Calculations on the complex formed by a substitutional boron atom and the carbon interstitial (B_Si–C_i) in c-elemental silicon (charge +1, C3v symmetry, local vibrational mode: the 2nd highest of 2) with r2SCAN meta-GGA (remark: the structure may be metastable in r2SCAN) yield a share of the mode's kinetic energy (on the defect's C) of 0.41, a share of the mode's kinetic energy (on a Si 1.91 Å from the defect's B) of 0.37, a share of the mode's kinetic energy (on the defect's B) of 0.19 and an angle of the motion from a ⟨111⟩ direction (for the defect's C) of 2 degrees.
Calculations on the complex formed by a carbon dopant on an oxygen site and a tin dopant on a silicon site (C_O–Sn_Si) in α-quartz silicon(IV) oxide (charge -1, spin 1/2, about C1 symmetry, nucleus: O with 2 Si at 1.60 to 1.64 Å, 2.81 Å from the atom with the most spin) with HSE06 hybrid DFT yield an isotropic ¹⁷O hyperfine coupling a of -8.67 MHz, an axial ¹⁷O hyperfine coupling b (A∥ = a + 2b) of -5.46 MHz, a quadrupole coupling eQVzz/h of ¹⁷O of -5.03 MHz, a field-gradient asymmetry η of 0.33, a net spin on the atom (in its Voronoi cell) of 0.032 electrons and a net s spin on the atom (in its PAW sphere) of 0.001 electrons.
Calculations on the reaction RuO(Cp)* → Ru(Cp)* + O* on Ru(10-11) with optB88-vdW//rev-vdW-DF2 (remark: this method puts whole depositions too far uphill) yield a reaction energy (each species adsorbed separately) of -0.54 eV.
Calculations on Al-substituted wurtzite Ga0.75Sc0.25N (33.3% cation-site substitution) (stress-free, one quasi-random Ga20Al16Sc12N48 cell) with r2SCAN+rVV10 yield a mean Born effective charge of Ga (perpendicular to c) of 2.65 e, a mean Born effective charge of Ga (along c) of 2.76 e, a mean Born effective charge of Al (perpendicular to c) of 2.65 e, a mean Born effective charge of Al (along c) of 2.75 e, a mean Born effective charge of Sc (perpendicular to c) of 3.00 e and a mean Born effective charge of Sc (along c) of 3.30 e.
Calculations on W_In near the a-HfO2/a-In3GaZn2O8 interface (6.6 Å into the amorphous In3GaZn2O8 from interface 1) with TASK (remark: one site in one model; one charge is only metastable; the glass itself may hold the carrier; the same calculation in HSE06 missed its lab check) yield a transition level above valence band of amorphous In3GaZn2O8 (+3/+2) of 2.08 eV.
With ωB97M-V without VV10//ωB97X-D3(BJ), we obtain for gaseous GeH3(iBu) (name: isobutylgermane) a dipole moment of 0.85 D.
With DFT (PBEsol), we obtain for a calcium dopant on a carbon site (Ca_C) in 3C-carborundum (F-43m, no. 216) (charge +3, 1 unpaired electron, Ca relaxed off the site) (remark: from a small supercell, whose images affect the defect strongly) a distance from Ca to Si (the 2 nearest Si among the neighbors of Ca and of its starting site) of 2.42 Å, a stretching force constant between Ca and Si (the 2 nearest Si among the neighbors of Ca and of its starting site) of 11.0 eV/Å², a distance from Ca to C (the 4 nearest C among the neighbors of Ca and of its starting site) of 2.53 Å, a stretching force constant between Ca and C (the 4 nearest C among the neighbors of Ca and of its starting site) of 1.8 eV/Å², a distance from Ca to Si (the 3rd to 4th nearest Si among the neighbors of Ca and of its starting site) of 2.73 Å and a stretching force constant between Ca and Si (the 3rd to 4th nearest Si among the neighbors of Ca and of its starting site) of 5.7 eV/Å².
With ωB97M-V//ωB97X-D3(BJ), we obtain for the gas-phase dissociative electron attachment e⁻ + Sn(NEtMe)3 → Sn(NEtMe)2⁻ + NEtMe (remark: not checked against measurements) a thermochemical threshold energy at 0 K of 0.29 eV.
With r2SCAN-D4//ωB97X-D3(BJ), we obtain for the gas-phase ion-pair formation e⁻ + Te(OH)(OiPr) → Te(OiPr)⁺ + OH⁻ + e⁻ (remark: not checked against measurements) a thermochemical threshold energy at 0 K of 9.08 eV.
With transition-state theory on HSE06-D3(BJ)//r2SCAN+rVV10, we obtain for the reaction O-[C3H9Si]* + HfCl4 → O-HfCl3* + [C3H9Si]Cl at a full inhibitor layer of (dimethylamino)trimethylsilane (bound by SiMe3(NMe2) + H* → SiC3H9* + C2H7N; 2.7 per nm²) on W native oxide, modeled as a-WO3 with 4.1 OH/nm² (1.46 nm² cell, gas at 10 Pa) (remark: not checked against measurements; from a constrained structure, not a true saddle; one patch of a glass that a learned potential made; with estimated vibrations) a log10 of the net rate per site in s⁻¹, ignoring competing reactions (150 °C) of -20.8, a log10 of the net rate per site in s⁻¹, ignoring competing reactions (250 °C) of -17.0 and a log10 of the net rate per site in s⁻¹, ignoring competing reactions (350 °C) of -14.4.
Calculations on the polar dissociation of an isolated SiOF2 molecule to SiOF⁺ and F⁻ by electron impact with PBE0-D3(BJ)//ωB97X-D3(BJ) (remark: not checked against measurements) yield a thermochemical threshold energy at 0 K of 12.97 eV.
Calculations on the aqueous cleavage of the Si-Ge bond of Si(OSiH3)(GeH3)2-GeH3 (a cluster model of SiGe under its native oxide) by HF (3 further explicit waters, etchant at 1 mol/L, associative path) with r2SCAN-D4/SMD//B3LYP-D4 (remark: this method missed its lab check; ωB97M-V's barriers for Ge and SiGe are far above those from measured etch rates) yield a Gibbs energy barrier at 25 °C (largest rise from the reactants or any minimum reached first) of 80.7 kJ/mol and a log10 of the Eyring rate per bond in s⁻¹ (25 °C, 1 mol/L of etchant) of -1.3.
With r2SCAN meta-GGA, we obtain for an isolated 3.01 nm thick (111) slab of ruthenium monoaluminide (Pm-3m, no. 221) (35 atomic layers, both faces Al-terminated) (remark: this method missed its lab check on elements' work functions) a work function of 4.55 eV.
With RPBE//rev-vdW-DF2, we obtain for atomic nitrogen overlayer on the iridium (211) surface (1.09 nm² cell) (remark: the surface itself rearranges; at best metastable in rev-vdW-DF2) a mean formation energy per adsorbate (19.2 per nm², against N2(g)) of 1.35 eV.
Calculations on an ordered monolayer of the amine C6H7N (R-NH2 → RNH2*, R = phenyl) on bare monoclinic HfO2(001) substrate with r2SCAN+rVV10 on rev-vdW-DF2 geometries (remark: not checked against measurements; a small difference, which magnifies errors; at one density or more, includes a rearrangement of the surface) yield a reaction energy per added molecule (on going from 2.53 to 3.79 per nm², negative if favourable) of -1.5 eV.
With ωB97X-D3(BJ), we obtain for gaseous GeO (name: germanium monoxide) a Ge-O distance of 1.619 Å.
With ωB97M-V//ωB97X-D3(BJ), we obtain for the gas-phase dissociation ScCl2(NHMe)⁺ → ScCl2 + NHMe⁺ (rearranged) (remark: not checked against measurements; unsure, as CCSD(T) disagrees) a dissociation energy at 0 K of 1.29 eV.
Calculations on an O atom (bonded to 2 In and 2 Zn; 2.81 Å from the defect) at interstitial H (charge -1; as a hydroxyl; nearest metals In at 2.5 Å, Zn at 2.7 Å, In at 2.8 Å, In at 2.8 Å and In at 3.1 Å) in non-crystalline In–Ga–Zn oxide with [In]:[Ga]:[Zn] = 2:1:3 with r2SCAN meta-GGA (remark: not checked against measurements; a learned potential made the glass; it may ionize in a larger cell; metals trap two of the electrons, and in HSE06 such forms are almost never as stable as charge +1; includes a lasting rearrangement of the glass; without the cell's charged background, about 0.2 eV higher per unit of positive charge; with the core hole its sign may differ) yield an initial-state O 1s binding-energy shift (relative to its element's mean in the defect-free film) of -0.07 eV and an initial-state O 1s binding-energy shift (relative to the same atom without the defect) of -0.03 eV.
Calculations on the aqueous cleavage of the Si-O bond of SiF3-OSiH3 (a cluster model of SiO2) by NH3 (3 further explicit waters, etchant at 1 mol/L, associative path) with r2SCAN-D4/SMD//B3LYP-D4 (remark: this method missed its lab check) yield a Gibbs energy of the fourth transition state relative to the separated reactants (Si-O breaks, 25 °C) of 19.4 kJ/mol and a Gibbs energy of the product complex relative to the separated reactants (25 °C) of -4.1 kJ/mol.
With harmonic transition-state theory on rev-vdW-DF2, we obtain for HCOOH* → HCOO* + H* on Rh(111) already carrying 6.0 × 10¹⁴ CO/cm² (1.01 nm² cell) (remark: this method missed its lab check on clean surfaces' barriers) a log10 of the forward rate constant in s⁻¹ (200 °C) of 7.9, a log10 of the forward rate constant in s⁻¹ (300 °C) of 8.6, a log10 of the forward rate constant in s⁻¹ (400 °C) of 9.2 and a log10 of the backward rate constant in s⁻¹ (300 °C, per site at unit coverages) of 5.3.
With HSE06 (relaxed in HSE06), we obtain for an O vacancy that has trapped two H in amorphous Ga–Zn oxide of composition Ga:Zn = 5:1 (mean over sites) (remark: a learned potential made the glass; not checked against measurements) a reaction energy per H of filling the vacancy from H2 gas (negative if favourable) (charge 0 when empty and 0 when filled, Fermi level at the conduction band minimum) of 0.25 eV and a reaction energy per H of filling the vacancy from H2 gas (negative if favourable) (charge +2 when empty and 0 when filled, Fermi level at the conduction band minimum) of -0.38 eV.
With r2SCAN+rVV10 on r2SCAN geometries, we obtain for a single Ca impurity in carbon-doped silicon oxide (SiCOH) with 25% CH2 bridging (charge +2, mean over cells) (remark: not checked against measurements; the glass is a bond-switching model) a barrier to migrate 10 Å from its lowest site of 1.55 eV.
Calculations on the gas-phase reaction PH2(NMe2) → PH + HNMe2 with ωB97M(2)//PBE0-D3(BJ) (remark: not checked against measurements) yield a reaction enthalpy at 298 K of 212.7 kJ/mol.
With CCSD(T)//ωB97X-D3(BJ), we obtain for the Te(SiH3)⁻ + Cl dissociation channel of electron attachment to an isolated Te(SiH3)Cl molecule (remark: not checked against measurements) a thermochemical threshold energy at 0 K of 0.09 eV.